compound; symmetry; functional; theoretical band gap [eV]
CsTl2NbS4; I-42m, tetragonal; r2SCAN+rVV10; 2.65
C2O2Cl4; P21/c, monoclinic; HSE06; 6.33
Sr3IO6; R-3, rhombohedral; HSE06; 1.90
CsNpSe3; Pm-3m; HSE06; 0.00